Calculated properties

Crystal & Space group & System & Method & Remark & Result \\
\hline
hexagonal Ti$_{3}$Ir$_{2}$NiZn$_{3}$ & No. 189 & constrained to the Ti$_{3}$Ir$_{2}$NiAl$_{3}$ lattice & LDA & doubtful: the average over energy may be far from the value at the Fermi level itself, and can even change the other way & electronic density of states near the Fermi level (within about 0.2 eV) 0.728 states/eV per atom \\
tetragonal ScTiCuGa & No. 99 & - & GGA-PBEsol & - & electronic density of states near the Fermi level (within about 0.2 eV) 0.990 states/eV per atom; average v$_{F}$ 1.771 10⁵ m/s; Voigt–Reuss–Hill shear modulus 39.80 GPa; Young's modulus E in the Hill approximation 106.6 GPa; elastic modulus C$_{11}$ 135.1 GPa; elastic modulus C$_{12}$ 84.72 GPa \\
tetragonal RuS$_{2}$ & No. 136 & - & GGA-PBEsol & - & electronic density of states near the Fermi level (within about 0.2 eV) 0.376 states/eV per atom \\
hexagonal RhAl$_{3}$ & No. 194 & constrained to the CoAl$_{3}$ lattice & HSE06 & - & electronic density of states near the Fermi level (within about 0.2 eV) 0.138 states/eV per atom \\
cubic LiHfCu$_{4}$ & No. 216 & - & BLYP & - & electronic density of states near the Fermi level (within about 0.2 eV) 0.572 states/eV per atom \\
tetragonal Sb$_{4}$AlNAs$_{4}$ & No. 82 & uniaxial strain ε = -1% along [110] & GGA-PBEsol & - & electronic density of states near the Fermi level (within about 0.2 eV) 0.205 states/eV per atom; strain energy 0.257 meV/atom; uniaxial tensile stress (negative in compression) -0.327 GPa \\
rhombohedral Sc$_{2}$SnSb & No. 166 & - & LDA & - & electronic density of states near the Fermi level (within about 0.2 eV) 0.400 states/eV per atom; average v$_{F}$ 5.783 10⁵ m/s; Voigt–Reuss–Hill shear modulus 25.65 GPa; Young's modulus E in the Hill approximation 68.82 GPa; elastic modulus C$_{11}$ 101.8 GPa; elastic modulus C$_{12}$ 46.33 GPa \\
tetragonal ordered Rb$_{0.5}$K$_{0.5}$SnSb & No. 99 & - & GGA-PBEsol & - & electronic density of states near the Fermi level (within about 0.2 eV) 0.463 states/eV per atom \\
tetragonal TiTaCo$_{2}$Ge$_{2}$ & No. 99 & - & MS-B86bl & - & electronic density of states near the Fermi level (within about 0.2 eV) 0.494 states/eV per atom \\
rhombohedral Cd$_{2}$Fe$_{3}$Si & No. 166 & +2.4% (0001) biaxial strain, out-of-plane dimension fixed & mBEEF & - & electronic density of states near the Fermi level (within about 0.2 eV) 0.459 states/eV per atom; spin polarization P close to the Fermi level -32.39 %; max. atomic spin moment m$_{s}$ 2.646 Bohr magnetons; average in-plane normal stress (+ tensile, − compressive) 5.505 GPa \\
tetragonal CoCu$_{5}$ & No. 123 & uniaxial strain ε = +0.75% along [001] & r²SCAN & - & electronic density of states near the Fermi level (within about 0.2 eV) 0.391 states/eV per atom; spin polarization P close to the Fermi level -32.38 %; max. atomic spin moment m$_{s}$ 1.950 Bohr magnetons; strain energy 0.237 meV/atom; uniaxial tensile stress (negative in compression) 0.916 GPa \\
hexagonal HfNiP & No. 187 & - & HISS+SOC & - & electronic density of states near the Fermi level (within about 0.2 eV) 0.402 states/eV per atom; average v$_{F}$ 5.524 10⁵ m/s \\
D022 NbGa$_{3}$ & - & uniaxial strain ε = -0.8% along [001] & PBEsol+SOC & - & electronic density of states near the Fermi level (within about 0.2 eV) 0.156 states/eV per atom; average v$_{F}$ 3.344 10⁵ m/s \\
orthorhombic HfNbFe & No. 74 & constrained to the TaNbFe lattice & AM05 & - & electronic density of states near the Fermi level (within about 0.2 eV) 0.820 states/eV per atom \\
orthorhombic TaW$_{2}$MoAs$_{4}$ & No. 38 & - & optB88-vdW & - & electronic density of states near the Fermi level (within about 0.2 eV) 0.441 states/eV per atom \\
rhombohedral ordered Sn$_{0.25}$Si$_{0.25}$Ge$_{0.5}$ & No. 160 & biaxially strained by -1.5% in the (0001) plane & AM05 & - & electronic density of states near the Fermi level (within about 0.2 eV) 0.049 states/eV per atom; strain energy 5.148 meV/atom; average in-plane normal stress (+ tensile, − compressive) -2.176 GPa \\